{"formula": "titanium monosilicide", "sg": "Pnma", "case": "vacancy-mediated tantalum diffusion, on Ti's site, paired with a vacancy of Ti, axes b < c < a", "xc": "RPBE on r2SCAN geometries", "remark": "the same calculation in r2SCAN missed its lab check", "activation energy for diffusion with a frozen-in vacancy concentration [eV]": 3.68}
{"formula": "ZrSi2", "sg": "Cmcm", "case": "Cr migration by the vacancy mechanism, on Zr's site, paired with a vacancy of Zr, axes c < a < b", "xc": "PBEsol on r2SCAN geometries", "remark": "the same calculation in r2SCAN missed its lab check; may not be converged with the cell's size; an upper bound", "activation energy for diffusion with a frozen-in vacancy concentration [eV]": 4.06}